SevenNet-0 (machine-learned potential) run on LiAgH2O2 (space group Pma2) (remark: doubtful: it relaxed to a cell whose proportions differ from the given one's by over 8%) finished: minimum optical phonon frequency ω_min at the Γ point (imaginary modes negative) = 43.99 cm⁻¹
PET-OMat-S (machine-learned potential) run on Ti7CN6 (space group R-3m) finished: minimum optical phonon frequency ω_min at the Γ point (imaginary modes negative) = 101.8 cm⁻¹
DFT-r2SCAN run on GaAs (space group P63/mmc) finished: minimum optical phonon frequency ω_min at the Γ point (imaginary modes negative) = 62.69 cm⁻¹
DFT-PBE run on InAlN2 (space group P3m1), -1% uniaxial strain along [0001] finished: minimum optical phonon frequency ω_min at the Γ point (imaginary modes negative) = 144.1 cm⁻¹
DFT-PBEsol run on Cs2SrV4O12 (space group P4/mmm) finished: minimum optical phonon frequency ω_min at the Γ point (imaginary modes negative) = 28.08 cm⁻¹, one-third of the trace of the high-frequency dielectric tensor = 3.330, long-wavelength refractive index n_∞ averaged over polarisation directions = 1.825, linear birefringence (e-ray index minus o-ray index) = -0.041
DFT-PBE run on rock-salt PbTe (space group Fm-3m), +1% uniaxial strain along [001] finished: minimum optical phonon frequency ω_min at the Γ point (imaginary modes negative) = 15.13 cm⁻¹
PBE+D3 run on Al2SeS (space group R3m) finished: minimum optical phonon frequency ω_min at the Γ point (imaginary modes negative) = 76.55 cm⁻¹
DFT (LDA) run on zinc-blende GaSb (space group F-43m), +2.4% biaxial strain in the (110) plane, other dimensions held finished: minimum optical phonon frequency ω_min at the Γ point (imaginary modes negative) = 210.7 cm⁻¹
vdW-DF2 run on CuAu-I ordered InGaAs2 (space group P-4m2) finished: minimum optical phonon frequency ω_min at the Γ point (imaginary modes negative) = 52.49 cm⁻¹
PET-MAD-S 1.6 (machine-learned potential) run on Ti4Si3C (space group Fmmm) finished: minimum optical phonon frequency ω_min at the Γ point (imaginary modes negative) = -247.5 cm⁻¹
DFT (LDA) run on auricupride (AuCu3) finished: minimum optical phonon frequency ω_min at the Γ point (imaginary modes negative) = 127.3 cm⁻¹
DFT-PBE run on TeMoO6 (space group P4mm) finished: minimum optical phonon frequency ω_min at the Γ point (imaginary modes negative) = -107.0 cm⁻¹
DFT-PBE run on A7 Sb, +1% biaxial strain in the (0001) plane finished: minimum optical phonon frequency ω_min at the Γ point (imaginary modes negative) = 97.90 cm⁻¹
MACE-MPA-0 (machine-learned potential) run on Hf2Rh3Pt3B2 (space group P4mm) finished: minimum optical phonon frequency ω_min at the Γ point (imaginary modes negative) = -36.43 cm⁻¹
PET-MAD-S 1.6 (machine-learned potential) run on CdZnSe2 (space group P3m1) finished: minimum optical phonon frequency ω_min at the Γ point (imaginary modes negative) = 43.93 cm⁻¹
SevenNet-0+D3(BJ) (machine-learned potential) run on Mg2CdZn2O5 (space group R3m) finished: minimum optical phonon frequency ω_min at the Γ point (imaginary modes negative) = 42.04 cm⁻¹